Calculations on HgAl<sub>2</sub>SiSb<sub>4</sub> [I-42m] (gap: own, wavelength: 365, period: 100, width: 30, height: 150) with r2SCAN, with independent particles yield a thin-film refractive index (n) at λ = 365 nm of 3.63 and a k<sub>film</sub>(365 nm) of 2.46. With r2SCAN, with independent particles, we obtain for Zr<sub>2</sub>TiO<sub>3</sub> [P-6] (gap: HSE06, wavelength: 365, period: 100, width: 30, height: 150) a thin-film refractive index (n) at λ = 365 nm of 2.05 and a k<sub>film</sub>(365 nm) of 2.32. With r2SCAN with the gap of G₀W₀@r2SCAN, with independent particles, we obtain for Bi<sub>2</sub>Se<sub>2</sub>S [R-3m] (gap: G0W0, wavelength: 365, period: 100, width: 30, height: 150) a thin-film refractive index (n) at λ = 365 nm of 4.73 and a k<sub>film</sub>(365 nm) of 3.49. With PBEsol with the gap of HSE06, with independent particles, we obtain for Ti2Pt2AlSb [I-42d] (gap: HSE06, wavelength: 365, period: 100, width: 30, height: 150) a thin-film refractive index (n) at λ = 365 nm of 2.96 and a k<sub>film</sub>(365 nm) of 2.95. Calculations on Ag<sub>6</sub>PbSnGe<sub>6</sub>Si<sub>2</sub>P<sub>12</sub> [Cm] (gap: HSE06, wavelength: 365, period: 100, width: 30, height: 120) with r2SCAN with the gap of HSE06, with independent particles yield a thin-film refractive index (n) at λ = 365 nm of 4.02 and a k<sub>film</sub>(365 nm) of 2.45. Calculations on TaIrGe [F-43m] (gap: own, wavelength: 365, period: 100, width: 30, height: 150) with r2SCAN, with independent particles yield a thin-film refractive index (n) at λ = 365 nm of 4.42 and a k<sub>film</sub>(365 nm) of 3.20. Calculations on LiCuO2 [R-3m] (gap: G0W0, wavelength: 365, period: 100, width: 30, height: 150) with r2SCAN+U with the gap of VASP's G₀W₀@r2SCAN, with independent particles yield a thin-film refractive index (n) at λ = 365 nm of 2.22 and a k<sub>film</sub>(365 nm) of 2.62. Calculations on Zr2TiIr3BiSb2 [I-4m2] (gap: G0W0, wavelength: 365, period: 100, width: 30, height: 150) with r2SCAN with the gap of G₀W₀@r2SCAN, with independent particles yield a thin-film refractive index (n) at λ = 365 nm of 3.62 and a k<sub>film</sub>(365 nm) of 2.61. Calculations on Ta<sub>4</sub>Ge<sub>3</sub>As<sub>5</sub> [P-42m] (gap: HSE06, wavelength: 365, period: 100, width: 30, height: 150) with PBEsol, with independent particles yield a thin-film refractive index (n) at λ = 365 nm of 3.90 and a k<sub>film</sub>(365 nm) of 2.89. Calculations on ordered LiIn<sub>1.75</sub>Al<sub>0.25</sub>GeSb [R3m] (gap: HSE06, wavelength: 365, period: 100, width: 30, height: 100) with r2SCAN+rVV10 with the gap of HSE06, with independent particles yield a thin-film refractive index (n) at λ = 365 nm of 4.05 and a k<sub>film</sub>(365 nm) of 2.60. Calculations on CdSb<sub>2</sub>Se<sub>2</sub>S<sub>2</sub> [R-3m] (gap: HSE06, wavelength: 365, period: 100, width: 30, height: 150) with r2SCAN+rVV10 with the gap of HSE06, with independent particles yield a thin-film refractive index (n) at λ = 365 nm of 4.06 and a k<sub>film</sub>(365 nm) of 2.86. Calculations on CuGe<sub>3</sub>Si [P-3m1] (gap: HSE06, wavelength: 365, period: 100, width: 30, height: 150) with r2SCAN, with independent particles yield a thin-film refractive index (n) at λ = 365 nm of 3.85 and a k<sub>film</sub>(365 nm) of 2.32. With r2SCAN with the gap of G₀W₀@r2SCAN, with independent particles, we obtain for RuGaAl [Fdd2] (gap: G0W0, wavelength: 365, period: 100, width: 30, height: 150) a thin-film refractive index (n) at λ = 365 nm of 3.47 and a k<sub>film</sub>(365 nm) of 2.35. Calculations on Ni<sub>3</sub>GaO<sub>7</sub> [P-1] (gap: HSE06, wavelength: 365, period: 100, width: 30, height: 150) with r2SCAN with the gap of HSE06, with independent particles yield a thin-film refractive index (n) at λ = 365 nm of 3.41 and a k<sub>film</sub>(365 nm) of 0.98. With r2SCAN, with independent particles, we obtain for LaRu<sub>2</sub>B<sub>2</sub> [Fddd] (gap: HSE06, wavelength: 365, period: 100, width: 30, height: 150) a thin-film refractive index (n) at λ = 365 nm of 2.96 and a k<sub>film</sub>(365 nm) of 2.68. Calculations on W2MoReC4 [Amm2] (gap: HSE06, wavelength: 365, period: 100, width: 30, height: 150) with PBEsol, with independent particles yield a thin-film refractive index (n) at λ = 365 nm of 4.02 and a k<sub>film</sub>(365 nm) of 2.53.